Crystal	Space group	Functional	Surface energy [J/m2]
(001) ordered ThSn0.5Si1.5 surface	Imm2	r2SCAN+rVV10	0.71
(211) ThPtAuGe2 surface	I4mm	r2SCAN+rVV10	1.28